Simulation summary

r2SCAN predicts that the MnCo5Zn2 (100) surface [I4/mmm] (t_film = 6.0 Å) has a specific surface energy of 2.05 J/m^2. r2SCAN predicts that the KZn4P3 (11-20) surface [R-3m] (t_film = 10.0 Å) has a calculated smallest valence-to-conduction band gap at the same k-point of 1.055 eV. r2SCAN predicts that Cu2ICl [P-4m2] has a largest normal-mode wavenumber at the simulation cell's Brillouin-zone center of 203.6 1/cm. vdW-DF3-opt2 gives a two-dimensional crystal of InSiTe3 an E_vac − E_CBM of 4.66 eV. r2SCAN+D3(BJ) gives ZrTi2SnSe8 [P2/m] a ΔHf of -1.10 eV per atom. vdW-DF2 gives filled skutterudite PrFe4As12 a largest single-site spin moment (m_max) of 1.966 μB. Experiment gives it an ordered moment of 1.59 μB (filled skutterudite, for Pr, 2 K, in 0.5 T along [001]). N12 predicts that substitutional Sb on the Te site (Sb_Te) in PtSeTe [C2/m] (substitution level 1/12) has a mean density of states in a window of roughly ±0.4 eV centred on EF of 0.350 states/eV per atom. LAK gives substitutional Bi on the Au site (Bi_Au) in δ-AuSn (substitution level 1/16) a mean density of states in a window of roughly ±0.4 eV centred on EF of 0.366 states/eV per atom. HLE17 gives the (11-20) surface of HgIn4P4S [R3m] (6.2 Å film) an E_vac − E_CBM of 4.96 eV. PET-OMat-S (machine-learned potential) gives CuAg3Si2Se6 [P1] a B0 of 49 GPa. PBEsol predicts that a neutral Te vacancy (site 1 of 5) in Hg2Zn4SeTe5 [P3m1] (36-atom cell, from the pure elements) has a formation energy of 2.85 eV. r2SCAN+D3(BJ) predicts that a neutral missing Sn atom (v_Sn) (site 3 of 5) in CdSn7O8 [Amm2] (32 atoms per supercell, pure elements as reference) has a formation energy of 2.18 eV.